formula	space group	system	functional	work function φ [eV]
Nb3NiSi3	C2/m	(20-1) surface, no spin	r2SCAN	4.52
Co<sub>3</sub>Fe<sub>8</sub>(40-3) surface	C2/m	-	r2SCAN	4.92
Tb<sub>3</sub>P<sub>2</sub>S(103) surface	Immm	-	r2SCAN	2.95
TaZr<sub>2</sub>C(10-11) surface	R-3m	-	r2SCAN	3.49